Calculated properties

DD-r2SCANH with spin-orbit coupling gives V3SrK3O3H9F23 (space group #143) a lowest direct band-to-band transition energy minus band gap in DD-r2SCANH of 0.00 eV.

DD-r2SCANH with spin-orbit coupling gives NbBaLiTe4 (space group #82) a lowest direct band-to-band transition energy minus band gap in DD-r2SCANH of 0.00 eV.

DD-r2SCANH with spin-orbit coupling predicts that barium oxide (space group #136) has a lowest direct band-to-band transition energy minus band gap in DD-r2SCANH of 0.28 eV.

DD-r2SCANH gives magnesium aluminate spinel a lowest direct band-to-band transition energy minus band gap in DD-r2SCANH of 0.01 eV.

DD-r2SCANH with spin-orbit coupling gives Hf3In4O12 (space group #146) a lowest direct band-to-band transition energy minus band gap in DD-r2SCANH of 0.10 eV.

DD-r2SCANH with spin-orbit coupling predicts that sodium niobate (space group #122) has a lowest direct band-to-band transition energy minus band gap in DD-r2SCANH of 0.39 eV.

DD-r2SCANH with spin-orbit coupling gives Mg2NbN3 (space group I4/m) a lowest direct band-to-band transition energy minus band gap in DD-r2SCANH of 0.24 eV.

DD-r2SCANH predicts that AlF3 (space group Fd-3m) has a lowest direct band-to-band transition energy minus band gap in DD-r2SCANH of 0.43 eV.